alpha-alumina (R-3c, No. 167), nearest-neighbor Cl_O–Hᵢ pair, charge +1, spin 1/2, about C1 symmetry, nucleus: H with 2 Al at 1.83 to 1.93 Å and 6 O at 2.00 to 2.09 Å, part of the defect and with the most spin / r2SCAN on HSE06 geometries (remark: this charge is never the stable one) / isotropic ¹H hyperfine coupling a 1416 MHz / axial ¹H hyperfine coupling b (A∥ = a + 2b) 9.80 MHz / net spin on the atom (in its Voronoi cell) 0.637 electrons